First-principles data

Calculations on a surface C atom (bonded to 2 H and O, and to O of the adsorbate; 0.1 Å below the adsorbate-free surface's top heavy atom) beside reacted O2 (turned into HO2 (with H from the slab, on C)) on OCH₃-functionalized α-cristobalite SiO₂(101) (4.9 groups/nm²) (surface coverage 0.61 nm⁻²) with r2SCAN on r2SCAN+rVV10 geometries (remark: other products may be lower) yield a Q_Bader of C (ground state) of 1.06 e and a final-state partial charge on C from Bader analysis, including the charge of the core hole of -0.02 e.

Calculations on a C atom (in C4H10AlO; bonded to 3 H and Al) of the adsorbed product of the step AlMe2(OiPr) → AlMe(OiPr)* + Me* on bare W(110) (coverage 0.88 per nm²) with r2SCAN on r2SCAN+rVV10 geometries (remark: the product may have lower forms) yield a Q_Bader of C (ground state) of -0.79 e.